DFT results

Formula  Symmetry  System  Theory  Remark  Result
single Pd adatom on a free monolayer of MoS2, with one top S in 16 missing  -  unreacted with the surface  rev-vdW-DF2  the same calculation in r2SCAN+rVV10 missed its lab check  single-atom adsorption strength relative to the gas-phase atom (higher = more strongly bound) 4.20 eV
tetragonal TiSrO3  I4/mcm  Re_Ti defect, net spin 2 μB at charge +1 and 3 μB at charge 0  HISS + one-dimensional multiphonon theory with HSE06 coupling  depends on the cell's size; may include a distortion of the host itself; from an extrapolated curve; such values missed their lab check badly, and real capture can be far faster  direct multiphonon hole capture cross-section at room temperature, charge state 0 1e-21 cm²
TaI5···GeH3 pre-reaction complex for gas-phase abstraction leading to TaI4 + GeH3I  -  doublet  PW6B95-D3(BJ)//ωB97X-D3(BJ)  not checked against measurements; strong spin-orbit coupling is left out  ΔH(298 K) relative to separated reactants -36.9 kJ mol⁻¹
α-cristobalite SiO2(101) slab bearing 4.9 single silanols (≡Si-OH) per square nanometer of surface  -  band of the bend of OH bonded to Si (the higher in wavenumber of 2 such; one mode per cell) at the reacting site after the step O-H* + HfCp2Cl2 → O-Hf(C5H5)2Cl* + HCl, 1.6 nm² cell  DFT (PBEsol)  such values missed their lab check in r2SCAN+rVV10; the product may have lower forms  harmonic vibrational frequency 1008 1/cm